formula & space group & functional & elastic constant C12 [GPa] & elastic constant C44 [GPa] & largest spin moment on one atom [μB] & Poisson's ratio (Hill average) & longitudinal speed of sound in a polycrystal [km/s] & transverse speed of sound in a polycrystal [km/s] \\
\hline
MnPtCoAl & F-43m, No. 216 & r2SCAN meta-GGA & 151.9 & 128.1 & 3.646 & 0.295 & 5.364 & 2.894 \\